[r2SCAN meta-GGA] V6Ca10O25 (P-6, no. 174): energy above hull (E_hull) = 0.0 meV per atom, atomisation energy per atom = 6.02 eV/atom, density = 3.13 g/cm³
[r²SCAN+rVV10] Ba5Sb3F (I4/mcm, no. 140): bulk modulus B = 30 GPa
[r2SCAN meta-GGA] PtRaPoO6 (P312, no. 149): energy offset between the first and second valence bands = 0.06 eV
[r2SCAN meta-GGA] TaTl2CsO4 (Imm2, no. 44): energy offset between the first and second valence bands = 0.37 eV